DFT results

Formula & Space group & Functional & Remark & Formation energy referenced to the P1 phases of Hf4CN2 and Ti4CN2 [meV/atom] \\
\hline
CHfN2Ti3 & P1, triclinic & HISS & doubtful: it includes the strain energy of another functional's geometry & 29.07 \\
ordered Hf2.5Ti1.5CN2 & P1, triclinic & hybrid DFT (HSE06) & doubtful: it includes the strain energy of another functional's geometry & 44.45 \\